Simulation summary

HSE06 run on Sr3Nb2O7 in I4/mmm finished: total magnetic moment per atom = 0.0 Bohr magnetons per atom
r2SCAN+rVV10 run on Co3Ta4Se12 in P-1 (remark: the magnetic order is undecided) finished: total magnetic moment per atom = 0.1 Bohr magnetons per atom